DFT results

wurtzite aluminum nitride in P6_3mc, point defect Co_Al, charge 0, spin 2, about Cs symmetry, nucleus: Al with 4 N at 1.88 to 1.90 Å, 3.09 Å from the atom with the most spin by r²SCAN on HSE06 geometries (remark: the isotropic part lacks core polarization) → isotropic ²⁷Al hyperfine coupling a 1.59 MHz, axial ²⁷Al hyperfine coupling b (A∥ = a + 2b) 0.79 MHz